First-principles data

When tetragonal La2PdPtGe2N2 (P-4m2) (uniaxial strain ∥ [110]: +1.6%) is calculated with PET-OMat-S (machine-learned potential), the strain-induced change in total energy is 1.467 meV per atom and the longitudinal stress in uniaxial tension (+) or compression (−) is 1.493 GPa.
When cubic Sc4C3 (I-43d) ((001)-plane biaxial strain: +1.5%, cell clamped out of plane) is calculated with PET-OMat-S+D3(BJ) (machine-learned potential), the strain-induced change in total energy is 4.431 meV per atom and the average in-plane stress (tensile positive) is 3.299 GPa.
We ran PET-OMat-S (machine-learned potential) on orthorhombic CsLaCdTe3 (Cmcm) (uniaxial strain ∥ [100]: +1.5%) and found that its strain-induced change in total energy is 1.015 meV per atom and its longitudinal stress in uniaxial tension (+) or compression (−) is 0.510 GPa.
When monoclinic Sr2LuBiO6 (C2/m) ((010) biaxial strain, ε = -0.8%) is calculated with r2SCAN meta-GGA, the strain-induced change in total energy is 1.931 meV per atom and the average in-plane stress (tensile positive) is -2.329 GPa.
When orthorhombic AgCNS (Pnnm) ((001) biaxial strain, ε = +2%) is calculated with PET-OMat-S (machine-learned potential), the strain-induced change in total energy is 1.194 meV per atom and the average in-plane stress (tensile positive) is 0.473 GPa.
When TiPt2S2Se4 (Cm) (+1.5% shear strain between [100] and [010]) is calculated with rev-vdW-DF2, the strain-induced change in total energy is 0.637 meV per atom and the shearing stress is 0.661 GPa.
When W3Au (Pm-3n) (+1.6% uniaxial strain along [111]) is calculated with SevenNet-l3i5 (machine-learned potential), the strain-induced change in total energy is 1.271 meV per atom and the longitudinal stress in uniaxial tension (+) or compression (−) is 1.556 GPa.
When orthorhombic KUCuS3 (Cmcm) (uniaxial strain ∥ [001]: +1.5%) is calculated with CHGNet 0.3.0 (machine-learned potential), the strain-induced change in total energy is 0.790 meV per atom and the longitudinal stress in uniaxial tension (+) or compression (−) is 0.706 GPa.
When orthorhombic iodine(V) fluoride (Cmc21) ((001) biaxial strain, ε = +1%) is calculated with r²SCAN+D3(BJ), the strain-induced change in total energy is -0.329 meV per atom and the average in-plane stress (tensile positive) is 0.283 GPa.
We ran r2SCAN meta-GGA on tetragonal CaAg2GeS4 (I-42m) ([001] axis strained by -1.5%, remaining dimensions unchanged) and found that its strain-induced change in total energy is 1.274 meV per atom and its longitudinal stress in uniaxial tension (+) or compression (−) is -1.117 GPa.
We ran rev-vdW-DF2 on rhombohedral Sb4S3 (R-3m) ((0001) biaxial strain, ε = -1%) and found that its strain-induced change in total energy is 1.424 meV per atom and its average in-plane stress (tensile positive) is -0.863 GPa.
When Al6N5As (R3) (-1% biaxial strain in the (0001) plane) is calculated with DFT (PBEsol), the strain-induced change in total energy is 2.825 meV per atom and the average in-plane stress (tensile positive) is -3.757 GPa.